formula; space group; system; theory; remark; result
m-HfO₂; -; S dopant on an O site neighboring a Ti dopant on a Hf site, charge -2, spin 1, on the O site with 3 Hf at a mean 2.08 Å, about C1 symmetry, nucleus: O with 3 Hf at 2.10 to 2.15 Å and 1 Ti at 2.22 Å, 2.22 Å from the atom with the most spin; DD-PBE0 on HSE06 geometries; -; "a_iso(¹⁷O) 0.99 MHz; A_dip(¹⁷O) (A∥ = A_iso + 2A_dip) 1.19 MHz; spin density integrated over the atom's Voronoi cell 0.045 electrons"
MgO; #225; B dopant on a Mg site neighboring an O-site vacancy, charge +2, spin 1/2, about Cs symmetry, nucleus: O with 6 Mg at 2.05 to 2.12 Å, 2.1 Å from the atom with the most spin, mean of 2 alike; DD-PBE0 on HSE06 geometries; -; "a_iso(¹⁷O) -20.8 MHz; A_dip(¹⁷O) (A∥ = A_iso + 2A_dip) -3.61 MHz; CQ(¹⁷O) -0.43 MHz; spin density integrated over the atom's Voronoi cell 0.024 electrons"
monoclinic ZrO2; P21/c; C on O's site next to Hf on Zr's site, charge +3, spin 1/2, on the O site with 3 Zr at a mean 2.09 Å, about C1 symmetry, nucleus: O with 1 C at 1.39 Å and 3 Zr at 2.21 to 2.63 Å, 1.39 Å from the atom with the most spin; HSE; -; "a_iso(¹⁷O) -10.0 MHz; A_dip(¹⁷O) (A∥ = A_iso + 2A_dip) -14.8 MHz; CQ(¹⁷O) -7.81 MHz; EFG asymmetry parameter η 0.66; spin density integrated over the atom's Voronoi cell 0.093 electrons; site-projected net spin of s character (PAW sphere) 0.001 electrons"
α-Al₂O₃; #167; Os dopant on an Al site, charge 0, spin 1/2, about C3 symmetry, nucleus: O with 3 Al at 1.84 to 2.03 Å and 1 Os at 2.04 Å, 2.04 Å from the atom with the most spin, mean of 3 alike; r2SCAN on HSE06 geometries; in a test radical the isotropic part was over 25% off the all-electron value; "a_iso(¹⁷O) -3.78 MHz; A_dip(¹⁷O) (A∥ = A_iso + 2A_dip) -4.59 MHz"
C-type Y₂O₃; -; Al dopant on an Y site neighboring an Al dopant on an Y site, charge +1, spin 1/2, on the Y site with 6 O at a mean 2.28 Å and the Y site with 6 O at a mean 2.28 Å, about C1 symmetry, nucleus: O with 1 Al at 1.97 Å and 2 Y at 2.50 to 2.52 Å, with the most spin; HSE; a lower, rearranged state exists; "a_iso(¹⁷O) -48.6 MHz; A_dip(¹⁷O) (A∥ = A_iso + 2A_dip) -124 MHz; CQ(¹⁷O) -13.7 MHz; EFG asymmetry parameter η 0.25; spin density integrated over the atom's Voronoi cell 0.836 electrons; site-projected net spin of s character (PAW sphere) 0.012 electrons"
rutile (TiO₂); -; Ir dopant on a Ti site, charge +1, spin 1, about D2h symmetry, nucleus: O with 3 Ti at 1.94 to 1.98 Å, 4.57 Å from the atom with the most spin, mean of 8 alike; DD-PBE0 on HSE06 geometries; -; "a_iso(¹⁷O) -0.19 MHz; A_dip(¹⁷O) (A∥ = A_iso + 2A_dip) -0.42 MHz; spin density integrated over the atom's Voronoi cell 0.004 electrons"
β-Ga2O3; C2/m; Li on Ga's site, charge -1, spin 1/2, on the Ga site with 4 O at a mean 1.84 Å, about Cs symmetry, nucleus: O with 2 Ga at 2.01 Å and 1 Li at 2.03 Å, with the most spin; DD-PBE0 on HSE06 geometries; -; "a_iso(¹⁷O) -48.8 MHz; A_dip(¹⁷O) (A∥ = A_iso + 2A_dip) -135 MHz; CQ(¹⁷O) -14.8 MHz; spin density integrated over the atom's Voronoi cell 0.922 electrons"
α-quartz SiO2; P3221; F on O's site next to Hf on Si's site, charge 0, spin 1/2, about C1 symmetry, nucleus: O with 1 Si at 1.60 Å and 1 Hf at 1.92 Å, 3.55 Å from the atom with the most spin; PBEsol on HSE06 geometries; this charge is never the stable one; "a_iso(¹⁷O) -9.79 MHz; A_dip(¹⁷O) (A∥ = A_iso + 2A_dip) -1.50 MHz; CQ(¹⁷O) -2.89 MHz; spin density integrated over the atom's Voronoi cell 0.027 electrons"
HfZrO4; Pc; Al on Zr's site next to a vacancy of O, polar orthorhombic phase, Hf and Zr in alternate (001) planes, charge 0, spin 1/2, on the O site with 2 Hf and 2 Zr at a mean 2.19 Å, about C1 symmetry, nucleus: O with 2 Hf at 2.04 to 2.17 Å and 1 Zr at 2.11 Å, 3.5 Å from the atom with the most spin; HSE; -; "a_iso(¹⁷O) -5.85 MHz; A_dip(¹⁷O) (A∥ = A_iso + 2A_dip) -2.08 MHz; CQ(¹⁷O) 1.77 MHz; EFG asymmetry parameter η 0.38; spin density integrated over the atom's Voronoi cell 0.025 electrons; site-projected net spin of s character (PAW sphere) 0.001 electrons"
HfSiO₄; #141; Y dopant on a Hf site neighboring H at an interstitial site, charge -1, spin 1/2, about C1 symmetry, nucleus: O with 1 Si at 1.63 Å, 1 Hf at 2.09 Å and 1 Y at 2.41 Å, 1.9 Å from the atom with the most spin; r2SCAN on HSE06 geometries; "this charge is never the stable one; in a test radical the isotropic part was over 25% off the all-electron value"; "a_iso(¹⁷O) -65.1 MHz; A_dip(¹⁷O) (A∥ = A_iso + 2A_dip) -24.9 MHz"
A-La₂O₃; -; Si dopant on a La site neighboring a Zr dopant on a La site, charge +1, spin 1/2, about Cs symmetry, nucleus: O with 1 Si at 1.65 Å, 1 Zr at 2.45 Å and 2 La at 2.62 Å, 2.45 Å from the atom with the most spin; HSE; this charge is never the stable one; "a_iso(¹⁷O) -17.0 MHz; A_dip(¹⁷O) (A∥ = A_iso + 2A_dip) -1.08 MHz; CQ(¹⁷O) -3.03 MHz; EFG asymmetry parameter η 0.22; spin density integrated over the atom's Voronoi cell 0.043 electrons; site-projected net spin of s character (PAW sphere) 0.002 electrons"
α-quartz GeO₂; #152; S dopant on an O site, charge +1, spin 1/2, about C1 symmetry, nucleus: O with 2 Ge at 1.74 to 1.75 Å, 2.98 Å from the atom with the most spin; r2SCAN on HSE06 geometries; "a lower, rearranged state exists; in a test radical the isotropic part was over 25% off the all-electron value"; "a_iso(¹⁷O) -11.7 MHz; A_dip(¹⁷O) (A∥ = A_iso + 2A_dip) -6.29 MHz"
rutile SnO₂; -; Os dopant on a Sn site, charge +3, spin 1/2, about D2h symmetry, nucleus: O with 1 Os at 1.85 Å and 2 Sn at 2.26 to 2.27 Å, 1.85 Å from the atom with the most spin, mean of 2 alike; r2SCAN on HSE06 geometries; in a test radical the isotropic part was over 25% off the all-electron value; "a_iso(¹⁷O) 1.30 MHz; A_dip(¹⁷O) (A∥ = A_iso + 2A_dip) 1.90 MHz"